HSE gives Al4IrRh in C2/m a ΔHf of -0.94 eV/atom.
SevenNet-l3i5 (machine-learned potential) predicts that H2Rb2SSe in Pm has a ΔHf of -0.72 eV/atom.
PET-OMat-S (machine-learned potential) gives PtSn3S7Se in R3m a ΔHf of -0.39 eV/atom.
rMS-RPBEl gives Al3As2N in Cmc2_1 (remark: doubtful: it includes the strain energy of another functional's geometry) a ΔHf of -0.65 eV/atom.
SevenNet-0 (machine-learned potential) gives AcRbTe2 in P6_3/mmc a ΔHf of -1.49 eV/atom.
GGA-PBEsol predicts that N3ScY2 in Immm has a ΔHf of -1.91 eV/atom.
GGA-PBEsol gives ClIMg4N2 in R-3m a ΔHf of -1.02 eV/atom.
optB88-vdW gives Hf3Se4Te2 in P3m1 a ΔHf of -1.19 eV/atom.